At the r2SCAN on HSE06 geometries level, the Bi_Si–V_Si pair in Si (charge 0, spin 1/2, about Cs symmetry, nucleus: Si with 3 Si at 2.34 to 2.35 Å and 1 Bi at 2.71 Å, 4.57 Å from the atom with the most spin) (remark: the ground state is unsure; may be spin-contaminated) shows a net spin on the atom (in its Voronoi cell) of -0.077 electrons.

According to PBEsol on HSE06 geometries, Pd on Si's site in zinc-blende SiGe [F-43m] (an ordered alloy, charge +1, spin 1/2, about C3v symmetry, nucleus: Ge with 4 Si at 2.40 Å, 3.86 Å from the atom with the most spin, mean of 3 alike) (remark: sensitive to the k-mesh) has a net spin on the atom (in its Voronoi cell) of 0.028 electrons.

According to r2SCAN on HSE06 geometries, the Ge_Si–Sn_Si pair in alpha-quartz SiO₂ [P3₂21] (charge -1, spin 1/2, about C1 symmetry, nucleus: Sn with 4 O at 1.97 to 2.08 Å, part of the defect and with the most spin) (remark: a lower, rearranged state exists) has a net spin on the atom (in its Voronoi cell) of 0.403 electrons.

According to HSE06, Mn on Hf's site in HfZrO4 [Pc] (polar orthorhombic phase, Hf and Zr in alternate (001) planes, charge -2, spin 5/2, about C1 symmetry, nucleus: Hf with 7 O at 2.05 to 2.28 Å, 3.69 Å from the atom with the most spin) has a net spin on the atom (in its Voronoi cell) of 0.005 electrons and a net d spin on the atom (in its PAW sphere) of 0.005 electrons.

According to DD-PBE0 on HSE06 geometries, scandium at the silicon position complexed with vanadium at the silicon position in 4H-SiC [P6₃mc] (4H polytype, charge -1, spin 1/2, on the quasi-cubic site of Si and the quasi-cubic site of Si, about C1 symmetry, nucleus: V with 4 C at 1.88 to 2.00 Å, part of the defect and with the most spin) has a net spin on the atom (in its Voronoi cell) of 0.985 electrons.

According to HSE06, the Si_Hf–Ta_Hf pair in monoclinic HfO₂ (charge 0, spin 1/2, about C1 symmetry, nucleus: Ta with 7 O at 1.97 to 2.24 Å, part of the defect, 4.0 Å from the atom with the most spin) has a net spin on the atom (in its Voronoi cell) of 0.013 electrons, a net s spin on the atom (in its PAW sphere) of 0.002 electrons and a net d spin on the atom (in its PAW sphere) of 0.014 electrons.

According to r2SCAN on HSE06 geometries, a Cd_C center in diamond (C) (charge 0, spin 1, about C3v symmetry, nucleus: C with 4 C at 1.52 to 1.54 Å, 3.68 Å from the atom with the most spin, mean of 6 alike) has a net spin on the atom (in its Voronoi cell) of 0.010 electrons.

According to DD-PBE0 on HSE06 geometries, the Zr_Y–Oᵢ pair in cubic Y₂O₃ (charge 0, spin 1/2, on the Y site with 6 O at a mean 2.28 Å, about C1 symmetry, nucleus: Y with 6 O at 2.25 to 2.30 Å, 4.15 Å from the atom with the most spin) (remark: this charge is never the stable one) has a net spin on the atom (in its Voronoi cell) of 0.004 electrons.

According to r2SCAN on HSE06 geometries, the Si_Ga–Si_Ga pair in GaP (charge +1, spin 1/2, about C2v symmetry, nucleus: Si with 4 P at 2.28 to 2.31 Å, part of the defect and with the most spin, mean of 2 alike) has a net spin on the atom (in its Voronoi cell) of 0.167 electrons.

According to PBEsol on HSE06 geometries, N on O's site next to N on O's site in HfSiO4 [I41/amd] (charge +1, spin 1/2, about C1 symmetry, nucleus: Hf with 7 O at 2.09 to 2.28 Å and 1 N at 2.39 Å, 3.27 Å from the atom with the most spin) (remark: a lower, rearranged state exists) has a net spin on the atom (in its Voronoi cell) of 0.031 electrons.

At the PBEsol on HSE06 geometries level, a Fe_La center in hexagonal La₂O₃ [P-3m1] (charge +3, spin 2, about C1 symmetry, nucleus: La with 7 O at 2.31 to 2.71 Å, 6.01 Å from the atom with the most spin) (remark: this charge is never the stable one; a lower, rearranged state exists; not a gapped ground state in this method) shows a net spin on the atom (in its Voronoi cell) of 0.014 electrons.

According to r2SCAN on HSE06 geometries, N on O's site next to Ti on Zr's site in monoclinic ZrO2 [P21/c] (charge +2, spin 1/2, on the O site with 3 Zr at a mean 2.09 Å, about C1 symmetry, nucleus: Zr with 6 O at 2.05 to 2.27 Å and 1 N at 2.37 Å, 2.37 Å from the atom with the most spin) has a net spin on the atom (in its Voronoi cell) of -0.005 electrons.